SCAN+rVV10 run on In5Ga3As8 (Pmm2), Pmm2 order with 54% unlike pairs (remark: doubtful: it includes the strain energy of another functional's geometry) finished: energy measured from that of the Pmm2 ordering with an unlike-pair fraction of 38% = 0.112 meV/atom